We ran CHGNet 0.3.0 (machine-learned potential) on Co3Ni (P63/mmc) (at 8 GPa) and found that its enthalpy relative to the P-6m2 phase is 9.08 meV/atom.